{"compound": "zincblende indium phosphide", "space_group": "No. 216", "system": "oxygen–cadmium complex (O_P–Cd_In)", "method": "HSE", "remark": "shallow levels aren't counted", "stable charge state for all Fermi levels in the gap [e]": 0}
{"compound": "2H-tungsten disulfide", "space_group": "No. 194", "system": "oxygen dopant on a sulfur site", "method": "HSE", "remark": "shallow levels aren't counted", "stable charge state for all Fermi levels in the gap [e]": 0}
{"compound": "rutile tin dioxide", "space_group": "No. 136", "system": "antimony dopant on a tin site", "method": "HSE", "remark": "shallow levels aren't counted", "stable charge state for all Fermi levels in the gap [e]": 1}
{"compound": "2H-tungsten diselenide", "system": "hydrogen–niobium complex (H_i–Nb_W)", "method": "HSE", "remark": "shallow levels aren't counted", "stable charge state for all Fermi levels in the gap [e]": 0}
{"compound": "periclase (magnesium oxide)", "system": "scandium–sodium complex (Sc_Mg–Na_Mg)", "method": "HSE", "remark": "shallow levels aren't counted", "stable charge state for all Fermi levels in the gap [e]": 0}
{"compound": "tetragonal tin monoxide", "system": "sodium–nitrogen complex (Na_Sn–N_O)", "method": "HSE", "remark": "shallow levels aren't counted", "stable charge state for all Fermi levels in the gap [e]": -2}
{"compound": "hexagonal gallium nitride", "system": "scandium–sulfur complex (Sc_Ga–S_N)", "method": "HSE", "remark": "shallow levels aren't counted", "stable charge state for all Fermi levels in the gap [e]": 1}
{"compound": "zinc telluride", "space_group": "No. 216", "system": "nitrogen dopant on a tellurium site", "method": "HSE", "remark": "shallow levels aren't counted", "stable charge state for all Fermi levels in the gap [e]": -1}
{"compound": "diamond cubic silicon", "system": "nitrogen–gallium complex (N_Si–Ga_Si)", "method": "HSE", "remark": "shallow levels aren't counted", "stable charge state for all Fermi levels in the gap [e]": 0}
{"compound": "tetragonal strontium titanate", "system": "hydrogen interstitial", "method": "HSE", "remark": "sensitive to the host's soft mode; the perfect host can distort, which the reference lacks; shallow levels aren't counted", "stable charge state for all Fermi levels in the gap [e]": 1}
{"compound": "wurtzite ZnO", "space_group": "P63mc", "system": "In on Zn's site next to Na on Zn's site", "method": "HSE", "remark": "shallow levels aren't counted", "stable charge state for all Fermi levels in the gap [e]": 0}
{"compound": "zincblende boron arsenide", "system": "silicon–carbon complex (Si_B–C_As)", "method": "HSE", "remark": "shallow levels aren't counted", "stable charge state for all Fermi levels in the gap [e]": 0}
{"compound": "β-gallium oxide", "system": "tin–indium complex (Sn_Ga–In_Ga)", "method": "HSE", "remark": "shallow levels aren't counted", "stable charge state for all Fermi levels in the gap [e]": 1}
{"compound": "α-germanium", "system": "antimony–nitrogen complex (Sb_Ge–N_Ge)", "method": "HSE", "remark": "shallow levels aren't counted", "stable charge state for all Fermi levels in the gap [e]": 0}
{"compound": "zinc-blende GaP", "space_group": "F-43m", "system": "Te on P's site next to Zn on Ga's site", "method": "HSE", "remark": "shallow levels aren't counted", "stable charge state for all Fermi levels in the gap [e]": 0}
{"compound": "zinc-blende GaAs", "space_group": "F-43m", "system": "Mg on Ga's site next to N on As's site", "method": "HSE", "remark": "shallow levels aren't counted", "stable charge state for all Fermi levels in the gap [e]": -1}
{"compound": "rhombohedral LaAlO3", "space_group": "R-3c", "system": "Si on Al's site", "method": "HSE", "remark": "shallow levels aren't counted", "stable charge state for all Fermi levels in the gap [e]": 1}
{"compound": "c-indium oxide", "system": "hafnium–hafnium complex (Hf_In–Hf_In)", "method": "HSE", "remark": "shallow levels aren't counted", "stable charge state for all Fermi levels in the gap [e]": 2}
{"compound": "2H-MoS2", "space_group": "P63/mmc", "system": "Se on S's site next to Ta on Mo's site", "method": "HSE", "remark": "shallow levels aren't counted", "stable charge state for all Fermi levels in the gap [e]": -1}
{"compound": "zincblende cadmium telluride", "space_group": "No. 216", "system": "sodium–indium complex (Na_Cd–In_Cd)", "method": "HSE", "remark": "shallow levels aren't counted", "stable charge state for all Fermi levels in the gap [e]": 0}
{"compound": "3C-silicon carbide", "space_group": "No. 216", "system": "nitrogen–nitrogen complex (N_C–N_C)", "method": "HSE", "remark": "shallow levels aren't counted", "stable charge state for all Fermi levels in the gap [e]": 2}
{"compound": "InGaZnO4", "space_group": "P2/m", "system": "Mg on Zn's site, an ordered alloy", "method": "HSE", "remark": "shallow levels aren't counted", "stable charge state for all Fermi levels in the gap [e]": 0}
{"compound": "zinc-blende SiGe", "space_group": "F-43m", "system": "B on Si's site next to P on Ge's site, an ordered alloy", "method": "HSE", "remark": "B_Si–P_Ge(0) can rearrange into a lower defect; shallow levels aren't counted", "stable charge state for all Fermi levels in the gap [e]": 0}
{"compound": "zincblende gallium antimonide", "system": "hydrogen–silicon complex (H_i–Si_Sb)", "method": "HSE", "remark": "shallow levels aren't counted", "stable charge state for all Fermi levels in the gap [e]": 0}